DFT results

α-cristobalite SiO2(101) with 4.9 single silanols per nm², N atom (in C6H20Hf2N3O3; bonded to 2 C and Hf; one of 3 alike) of the adsorbed product of the step Hf-O-H* + Hf(NMe2)4 → Hf-O-Hf(NMe2)3* + HNMe2 (earlier: HfCl4 binds at O-H and loses Cl as HCl, then H2O replaces the grafted group's Cl with OH, releasing HCl (three times)), coverage 0.61 per nm² by PBEsol ΔSCF on r²SCAN+rVV10 geometries (remark: its lab check passed, but had no case like this; the product may have lower forms) => N 1s binding energy (referenced to the vacuum level of the adsorbate-free surface, calibrated to one measured line) 403.09 eV
amorphous InGaZnO4 of low density (4.75 g/cm³), O atom (bonded to 3 In and 1 Zn; 3.98 Å from the defect) at an O vacancy holding two H (charge +2; as one H on metal and a hydroxyl; the missing O was bonded to 2 In and 1 Ga; nearest metals Ga at 1.7 Å, In at 2.0 Å, In at 2.4 Å, Ga at 3.3 Å and Zn at 3.8 Å) by LAK on r²SCAN geometries (remark: such values missed their lab check; a learned potential made the glass; the sign means little, as η is near 1) => oxygen-17 quadrupolar coupling C_Q 0.74 MHz